CaMg5 (space group P-62m); DFT-r2SCAN; crystallographic density D_x: 1.75 g/cc; E_hull (compound itself excluded from the hull): 44 meV per atom; cohesive energy E_c: 1.79 eV per atom; DOS at E_F: 0.49 per eV per atom
AgK₂P (space group Cmcm); DFT-r2SCAN; shear elastic modulus: 13 GPa; E-modulus: 33 GPa
SrAlSiN3 (space group Pmc21); DFT-HSE06; calculated smallest direct gap: 4.56 eV
MgCd2ZnS4 (space group I-42m), (110) surface; r2SCAN+rVV10; surface energy γ: 0.65 J/m2
Zn4Fe4Rh3VO16 (space group C2/m); r2SCAN+U; shear elastic modulus: 62 GPa; E-modulus: 168 GPa
InZnAgTe₃ (space group C222₁); DFT-r2SCAN; heat of formation: -0.43 eV per atom
Al₅Sb₃Te₃ (space group Pmm2); DFT-r2SCAN; V/N: 31.1 Å3/atom
L12 InAg₃; DFT-r2SCAN; crystallographic density D_x: 9.90 g/cc; E_hull (compound itself excluded from the hull): 13 meV per atom; cohesive energy E_c: 2.79 eV per atom; DOS at E_F: 0.29 per eV per atom
Zr₂Hf₂N₃ (space group C2/m), dilute Si solute; DFT-r2SCAN; silicon heat of solution: 1.18 eV; solution enthalpy ΔH_sol of Si at the solid solubility limit: 3.35 eV; relaxation volume of the Si solute: 14.2 Å³
CoLuC₂ (space group Amm2); DFT-r2SCAN; crystallographic density D_x: 9.50 g/cc; E_hull (compound itself excluded from the hull): -51 meV per atom; cohesive energy E_c: 6.44 eV per atom; DOS at E_F: 0.38 per eV per atom
AlNaK₂P₂ (space group Ibam); r2SCAN+rVV10; calculated E_g: 2.14 eV
zincblende indium antimonide (space group F4̄3m); DFT (LDA); crystallographic density D_x: 5.86 g/cc; E_hull (compound itself excluded from the hull): -83 meV per atom; DOS at E_F: 0.00 per eV per atom; vs lab value: density = 5780 kg/m³ (zincblende, 298 K)